When LaHfIr₂Al (I4̄m2) is calculated with r²SCAN, the imaginary part of the interband dielectric function at 3 eV is 14 and the imaginary part of the interband dielectric function at 5 eV is 8.9.
When CeYP₂ (R3̄m) is calculated with r²SCAN, the local magnetic moment on Ce is 0.83 Bohr magnetons.
When LaScHfIr₂ (I4̄m2) is calculated with r²SCAN, the n(La 5d) per atom summed over filled states is 2.1, the La 5d-band center vs. E_F (occupied states) is -2.55 eV, the n(La 4f) per atom summed over filled states is 0.2, the La 4f-band center vs. E_F (occupied states) is -2.18 eV, the n(Sc 3d) per atom summed over filled states is 1.8 and the Sc 3d-band center vs. E_F (occupied states) is -2.35 eV.
When BaIn11Ga (C2/m) is calculated with r²SCAN, the ħω_p (intraband, unscreened) is 5.45 eV, the lowest unscreened intraband plasma energy over electric-field directions is 5.27 eV, the lowest plasmon energy ħω_pl is 10.83 eV, the localised surface plasmon Q factor (−ε_1/ε_2) for 633 nm light is 1.4, the solar absorptance α_s (opaque) is 17 % and the VLT (10 nm film) is 14 %.
We ran r²SCAN on Ca₈Ir₂Ag (Cm) and found that its Ca–Ir nearest-neighbor distance is 2.89 Å and its Ca–Ag nearest-neighbor distance is 3.20 Å.
When ZnMn₂(PO₄)₂·H₂O (P2₁/c) is calculated with r2SCAN+U, the E_above_hull is 0.0 meV atom⁻¹ and the ρ_calc is 3.67 g cm⁻³.
When MgHfRhPt (F4̄3m) is calculated with r²SCAN, the bare plasma frequency ω_pl is 6.09 eV, the root mean square (RMS) electron velocity on the Fermi surface is 6.27 ×10⁵ m/s and the λ × ρ_0 is 8.81 ×10⁻¹⁶ Ω m².
We ran r2SCAN+rVV10 on Rb₃SmBi₂Te₆ (C2/m) and found that its CBM effective mass is 0.50 m₀.
When BiNiRhO₆ (P4₂nm) is calculated with r2SCAN+U, the incompressibility is 174 GPa.
When CaBiUO₂ (I4mm) is calculated with r²SCAN, the local magnetic moment on Bi is -0.04 Bohr magnetons and the local magnetic moment on O is -0.04 Bohr magnetons.
When Fe₂NiIr (Cmmm) is calculated with r²SCAN, the bare plasma frequency ω_pl is 3.67 eV, the root mean square (RMS) electron velocity on the Fermi surface is 3.20 ×10⁵ m/s, the λ × ρ_0 is 12.8 ×10⁻¹⁶ Ω m², the smallest principal plasma frequency is 2.77 eV, the ω_p,max is 4.15 eV and the figure of merit ρλ along the optimal transport axis is 10.3 ×10⁻¹⁶ Ω m².
We ran r2SCAN+rVV10 on C12H10Br2CdN4S2 (C2/c) and found that its elastic stiffness constant C46 is 1.0 GPa.